Simulation summary

Formula & Theory & Remark & Allen-Feldman thermal conductivity at 300 K [W/(m K)] & Thermal diffusivity at 300 K [mm²/s] \\
\hline
amorphous Sb$_{40}$Se$_{38}$S$_{22}$ & r²SCAN+rVV10 & a learned potential made the glass; this method failed its lab check; its conductivities tend to be low & 0.181 & 0.137 \\
amorphous (Al$_2$O$_3$)$_{0.409}$(HfO$_2$)$_{0.485}$(Ta$_2$O$_5$)$_{0.106}$ & r²SCAN+rVV10 & a learned potential made the glass; this method failed its lab check; its conductivities tend to be low & 0.874 & 0.358 \\
amorphous tin gallium indium oxide (Ga/(Sn+Ga+In) = 0.34, In/(Sn+Ga+In) = 0.2) & r²SCAN+rVV10 & a learned potential made the glass; this method failed its lab check; its conductivities tend to be low & 0.817 & 0.325 \\
amorphous Si$_{0.69}$Al$_{0.17}$Ca$_{0.14}$O$_{1.183}$N$_{0.394}$ & r²SCAN+rVV10 & a learned potential made the glass; this method failed its lab check; its conductivities tend to be low & 0.964 & 0.492 \\
amorphous B$_{25}$C$_{48}$H$_{27}$ (at.%, mass density 2.213 g cm⁻³) & r²SCAN+rVV10 & a learned potential made the glass; the glass is under strong stress; this method failed its lab check; its conductivities tend to be low & 1.42 & 0.654 \\
amorphous (SiO$_2$)$_{0.92}$(CaO)$_{0.08}$ & r²SCAN+rVV10 & a learned potential made the glass; this method failed its lab check; its conductivities tend to be low & 0.981 & 0.562 \\
amorphous Si54P29Ba17 oxide & r²SCAN+rVV10 & a learned potential made the glass; this method failed its lab check; its conductivities tend to be low & 0.569 & 0.329 \\
a-Ti$_{0.58}$Nb$_{0.23}$Bi$_{0.14}$Si$_{0.05}$O$_{x}$ & r²SCAN+rVV10 & a learned potential made the glass; this method failed its lab check; its conductivities tend to be low & 0.930 & 0.384 \\
amorphous (ZnO)$_{0.56}$(GeO$_2$)$_{0.3}$(WO$_3$)$_{0.14}$ & r²SCAN+rVV10 & a learned potential made the glass; this method failed its lab check; its conductivities tend to be low & 0.631 & 0.262 \\
amorphous (In$_2$O$_3$)$_{0.22}$(SnO$_2$)$_{0.415}$(SiO$_2$)$_{0.366}$ & r²SCAN+rVV10 & a learned potential made the glass; this method failed its lab check; its conductivities tend to be low & 0.647 & 0.287 \\
amorphous (Al$_2$O$_3$)$_{0.639}$(SiO$_2$)$_{0.361}$ & r²SCAN+rVV10 & a learned potential made the glass; this method failed its lab check; its conductivities tend to be low & 1.36 & 0.582 \\
amorphous Ge$_{45}$Se$_{55}$ & r²SCAN+rVV10 & a learned potential made the glass; this method failed its lab check; its conductivities tend to be low & 0.196 & 0.136 \\
amorphous (HfO$_2$)$_{0.663}$(ZrO$_2$)$_{0.284}$(Y$_2$O$_3$)$_{0.053}$ & r²SCAN+rVV10 & a learned potential made the glass; this method failed its lab check; its conductivities tend to be low & 0.892 & 0.353 \\
amorphous Si$_{0.95}$Sr$_{0.05}$O$_{0.818}$N$_{0.755}$ & r²SCAN+rVV10 & a learned potential made the glass; this method failed its lab check; its conductivities tend to be low & 1.04 & 0.548 \\
a-Bi$_{0.7}$Nb$_{0.14}$Ta$_{0.09}$Ti$_{0.07}$O$_{x}$ & r²SCAN+rVV10 & a learned potential made the glass; this method failed its lab check; its conductivities tend to be low & 0.560 & 0.269 \\
amorphous Zn74In26 oxide & r²SCAN+rVV10 & a learned potential made the glass; this method failed its lab check; its conductivities tend to be low & 0.784 & 0.293 \\